Formula	Method	Remark	Adsorption energy from the free atom (negative if bound) [eV]
a single Cu adatom on Cu(111) with Ni in a quarter of its top layer	RPBE	the same calculation in r2SCAN+rVV10 missed its lab check on metal adatoms; the added element's arrangement is assumed	-2.399
one Ru adatom on strained Ir(111) (ε<sub>xx</sub> = ε<sub>yy</sub> = +1.5%)	r²SCAN+rVV10	this method missed its lab check on metal adatoms; the program warned about an electronic state; functionals disagree on its spin	-5.108